Computed values

Crystal, Case, Functional, Remark, Si 2p3/2 XPS peak position on a binding-energy scale zeroed at the adsorbate-free surface's vacuum level and calibrated with one measured line [eV], Si 2p3/2 binding energy shift relative to the substrate peak [eV], Initial-state component of the Si 2p3/2 binding energy shift with respect to the substrate line [eV], Final-state contribution to the Si 2p3/2 core-level shift relative to the substrate peak [eV]
unpassivated silicon (100) in the p(2×2) tilted-dimer structure, "surface Si atom (bonded to 3 Si, and to Cl of the adsorbate; 0.3 Å below the adsorbate-free surface's top heavy atom; one of 2 alike) beside reacted NbCl5 (split into Cl2Nb (on Si) and 3 × Cl (on Si)), coverage 0.85 × 10¹⁴ cm⁻²", r2SCAN ΔSCF on r2SCAN+rVV10 geometries, "its lab check passed, but had no case like this; other products may be lower", 105.05, 0.80, 0.63, 0.17